First-principles data

* Hg3Zn2Te5 (Imm2), (100) surface, 8.9 Å film: PET-OMAD-S (machine-learned potential) specific surface energy 0.20 J m⁻²
* MAX-phase Ti2GaC, Ge-on-C substitution, 1 in 8: HSE12 average DOS within approximately ±0.4 eV of the Fermi level 0.256 states/eV per atom
* Fe2Ga3 (P-3m1, no. 164): MACE-MPA-0 (machine-learned potential) (remark: without LO-TO splitting) ω_max(Γ) 278 cm⁻¹
* AuF2 (Cmce), sheet, 2 layers: HSE06+D3(BJ) (remark: doubtful) WF 6.30 eV